When Fe2TcP (space group I-4, #82) (double counting: fixed, bands: pbesol, kelvin: 600) is calculated with PBEsol+DMFT at 600 K with no U on the anions and a fixed double counting, paramagnetic, the E_g (DMFT, paramagnetic) is 0.0 eV, the DMFT mass enhancement is 2.40, the linear specific-heat coefficient γ (DMFT, per f.u.) is 33.7 mJ/(mol K²), the max. long-lived local moment m_z (DMFT, PM phase) is 1.12 μ_B and the largest single-axis instantaneous local moment from dynamical mean-field theory is 2.01 μ_B. When NiFe2SiO6 (space group Cmme) is calculated with r2SCAN+U, the V/N is 10.3 Å³ per atom.